An O atom (bonded to 1 In and 3 Zn; 3.37 Å from the defect) at interstitial H (charge -1; as H on metal; nearest metals Zn at 1.7 Å, In at 1.8 Å, Ga at 2.5 Å, Zn at 3.3 Å and Zn at 3.3 Å) in a-InGaZnO₄ (cooling rate 270 K/ps) was studied in HSE06 on r2SCAN geometries (remark: such values missed their lab check; a learned potential made the glass; usually not the lowest form at this charge), where its electric quadrupole coupling constant C_Q of the O-17 nucleus equals 2.57 MHz.